Calculated properties

| Compound | System | Method | Remark | Fermi level, counted upwards from the conduction band minimum, at which the ion takes two electrons and parts into a neutral O vacancy and a distant ion (charge +1) [eV] |
|---|---|---|---|---|
| fluorine incorporated in place of oxygen in an amorphous Ga-Zn-O network (Ga-to-Zn ratio of 2 to 1) | at an O site with original bond lengths of 1.82 and 1.95 Å (Ga–O) and 1.98 Å (Zn–O) | HISS | a learned potential made the glass; not checked against measurements; one site in one model | -0.08 |
| F on O's site in amorphous In-Ga-Zn oxide (In:Ga:Zn = 1:1:4) | at an O site originally bonded to Zn at 1.87 Å, Zn at 1.92 Å, Zn at 1.93 Å, In at 2.24 Å | HSE06 (relaxed in HSE06) | a learned potential made the glass; not checked against measurements; one site in one model | 0.10 |
| F on O's site in amorphous InGaZnO4 of low density (5.53 g/cm³) | at an O site originally bonded to Zn at 2.07 Å, In at 2.09 Å, In at 2.15 Å, Zn at 2.17 Å | DFT-HSE06 | a learned potential made the glass; not checked against measurements; one site in one model | 0.11 |
| F on O's site in amorphous Ga-Zn oxide (Ga:Zn = 1:5) | at an O site originally bonded to Zn at 1.89 Å, Zn at 1.94 Å, Zn at 1.96 Å, Zn at 2.19 Å | HISS | a learned potential made the glass; not checked against measurements; one site in one model | -0.29 |
| chlorine incorporated in place of oxygen in an amorphous Ga-Zn-O network (Ga-to-Zn ratio of 5 to 1) | at an O position whose bonds measured 1.90 and 1.92 Å to Ga and 2.01 and 2.12 Å to Zn before the defect was created | HISS | a learned potential made the glass; not checked against measurements; one site in one model | -0.71 |
| chlorine incorporated in place of oxygen in an amorphous In-Ga-O network (In-to-Ga ratio of 2 to 1) | mean of the values at the individual sites | DFT-r2SCAN | a learned potential made the glass; not checked against measurements; only 4 of 8 sites gave a value; the sites that gave a value needn't be typical; some of the neutral vacancies are shallow in r2SCAN, and may ionise in a larger cell | 0.91 |
| fluorine incorporated in place of oxygen in an amorphous In-Zn-O network (In-to-Zn ratio of 1 to 3) | O site originally coordinated by three Zn at 1.97, 1.99 and 2.06 Å and one In at 2.22 Å | HSE06 (relaxed in HSE06) | a learned potential made the glass; not checked against measurements; one site in one model | 0.97 |
| fluorine incorporated in place of oxygen in an amorphous In-Ga-O network (In-to-Ga ratio of 1 to 1) | at an O site with original bond lengths of 1.88 and 1.93 Å (Ga–O) and 2.17 Å (In–O) | DD-PBE0 | a learned potential made the glass; not checked against measurements; one site in one model; includes a lasting rearrangement of the glass | 0.48 |